Simulation summary

LDA predicts that polar orthorhombic (Pca21) ZrO2 with Sc on 6.25% of the cation sites and compensating vacancies on 1.56% of the O sites ((111) film at -3% biaxial strain, one quasi-random Zr30Sc2O63 cell, uniform polarization reversal with the polar and spacer layers swapping roles) (remark: not checked against measurements) has a polarization reversal barrier of 32.9 meV per formula unit, an energy of the switched state relative to the initial state, with the dopant sites unchanged of 22.1 meV per formula unit and a c-axis spontaneous polarization, half the polarization change on switching of 58.4 μC/cm². r²SCAN+rVV10 predicts that wurtzite-structure Al₀.₆₇Sc₀.₃₃N with 8.33% of its cation sites occupied by B ((0001) film at -1% biaxial strain, one quasi-random Al28Sc16B4N48 cell, lowest unconstrained path found for polarization reversal in 48 formula units) (remark: not checked against measurements) has a polarization reversal barrier of 52.0 meV per formula unit. LDA gives polar orthorhombic ZrO₂ (space group 29) with cation-site Y at 6.25% and compensating O vacancies on 1.56% of the O sublattice ((001) film at 0% biaxial strain, one quasi-random Zr30Y2O63 cell, uniform polarization reversal with oxygen crossing the cation planes, through Pbcm) (remark: not checked against measurements) a polarization reversal barrier of 137.1 meV per formula unit, an energy of the switched state relative to the initial state, with the dopant sites unchanged of 2.2 meV per formula unit and a c-axis spontaneous polarization, half the polarization change on switching of 66.8 μC/cm². LDA gives polar orthorhombic HfO₂ (space group 29) with cation-site Ca at 3.12% and compensating O vacancies on 1.56% of the O sublattice ((001) film at -1% biaxial strain, one quasi-random Hf31CaO63 cell, uniform polarization reversal with oxygen crossing the cation planes, through Pbcm) (remark: not checked against measurements) a polarization reversal barrier of 157.5 meV per formula unit, an energy of the switched state relative to the initial state, with the dopant sites unchanged of -0.2 meV per formula unit and a c-axis spontaneous polarization, half the polarization change on switching of 66.0 μC/cm². LDA gives polar orthorhombic (Pca21) HfO2 with Ti on 6.25% of the cation sites ((001) film at -3% biaxial strain, one quasi-random Hf30Ti2O64 cell, uniform polarization reversal with oxygen crossing the cation planes, through Pbcm) (remark: not checked against measurements) a polarization reversal barrier of 106.7 meV per formula unit, an energy of the switched state relative to the initial state, with the dopant sites unchanged of 0.2 meV per formula unit and a c-axis spontaneous polarization, half the polarization change on switching of 66.3 μC/cm². PBEsol predicts that polar orthorhombic (Pca21) ZrO2 with Ce on 6.25% of the cation sites ((001) film at +1% biaxial strain, one quasi-random Zr30Ce2O64 cell, lowest unconstrained path found for polarization reversal in 32 formula units) (remark: not checked against measurements) has a polarization reversal barrier of 32.6 meV per formula unit. LDA predicts that polar orthorhombic (Pca21) Hf0.5Zr0.5O2 with Ce on 6.25% of the cation sites ((111) film at -2% biaxial strain, one quasi-random Hf15Zr15Ce2O64 cell, uniform polarization reversal with oxygen crossing the cation planes, through Pbcm) (remark: not checked against measurements) has a polarization reversal barrier of 127.4 meV per formula unit, an energy of the switched state relative to the initial state, with the dopant sites unchanged of 6.3 meV per formula unit and a c-axis spontaneous polarization, half the polarization change on switching of 66.8 μC/cm². r²SCAN+rVV10 gives polar orthorhombic Hf₀.₅Zr₀.₅O₂ (space group 29) with cation-site Er at 6.25% and compensating O vacancies on 1.56% of the O sublattice (stress-free, one quasi-random Hf15Zr15Er2O63 cell, uniform polarization reversal through the tetragonal structure) (remark: not checked against measurements) a polarization reversal barrier of 46.0 meV per formula unit, an energy of the switched state relative to the initial state, with the dopant sites unchanged of 14.6 meV per formula unit and a c-axis spontaneous polarization, half the polarization change on switching of 49.0 μC/cm². HSE06 on r²SCAN+rVV10 geometries gives wurtzite ZnO with Sr on 33.3% of the cation sites (stress-free, one quasi-random Zn32Sr16O48 cell, uniform polarization reversal through the layered hexagonal structure) (remark: not checked against measurements) a polarization reversal barrier of 127.7 meV per formula unit. PBEsol predicts that Zn-Si co-doped wurtzite AlN with 8.33% Zn and 8.33% Si on the cation sites ((0001) film at 0% biaxial strain, one quasi-random Al40Zn4Si4N48 cell, uniform polarization reversal through the layered hexagonal structure) (remark: not checked against measurements) has a polarization reversal barrier of 415.5 meV per formula unit, an energy of the switched state relative to the initial state, with the dopant sites unchanged of 0.6 meV per formula unit and a c-axis spontaneous polarization, half the polarization change on switching of 135.5 μC/cm². r2SCAN predicts that polar orthorhombic (Pca21) HfO2 with Y on 3.12% of the cation sites, Gd on 3.12% of the cation sites and compensating vacancies on 1.56% of the O sites (stress-free, one quasi-random Hf30YGdO63 cell, lowest unconstrained path found for polarization reversal in 32 formula units) (remark: not checked against measurements) has a polarization reversal barrier of 56.2 meV per formula unit. r²SCAN+rVV10 predicts that the noncentrosymmetric orthorhombic Pca2₁ polymorph of HfO₂ ((011) film at +3% biaxial strain, lowest unconstrained path found for polarization reversal in 32 formula units) (remark: not checked against measurements) has a polarization reversal barrier of 22.9 meV per formula unit.